First-principles data

Formula; Space group; System; Method; Remark; Lattice thermal conductivity at 300 K with a boundary scattering length of 20 nm [W/m-K]; Lattice thermal conductivity at 300 K with a boundary scattering length of 100 nm [W/m-K]; Lattice thermal conductivity at 300 K with a boundary scattering length of 1000 nm [W/m-K]
MgO; Fm-3m; La on Mg's site, charge +1, no free-carrier scattering, 1e20 defects/cm³; r2SCAN + T-matrix and Boltzmann transport; "this method missed its lab check on dopants that give free carriers; the defect's scattering is probably a little low"; 14.8; 21.5; 27.4